DFT results

Compound & Symmetry & Case & Functional & Result \\
\hline
GaAlSe3 & Cmc21 & nanosheet, 2L & HISS+SOC & electron affinity 3.78 eV \\
Nb4Te5S & Cm & - & DFT-PBEsol & volume 24.0 Å³ per atom \\
Ti3RhIr8 & P2/m & - & r2SCAN+rVV10 & volume 14.1 Å³ per atom \\
PdAuIn4 & P4/mmm & (101) surface, 7.4 Å film & r2SCAN+D3(BJ)-ATM & work function 4.17 eV \\